Calculated properties

sapphire (Al2O3), complex of a Hf dopant on an Al site and a missing Al atom, charge state +2, total spin 2, approximate point group C1 by HSE06 (remark: the ground state is unsure) -> total aluminum spin population -0.06 electrons, total hafnium spin population 0.00 electrons, total oxygen spin population 4.07 electrons
Al1 N1, complex of a Sc dopant on an Al site and a missing Al atom, charge state -2, total spin 1/2, approximate point group C1 by DD-PBE0 on HSE06 geometries -> total aluminum spin population 0.01 electrons, total nitrogen spin population 0.99 electrons, total scandium spin population 0.00 electrons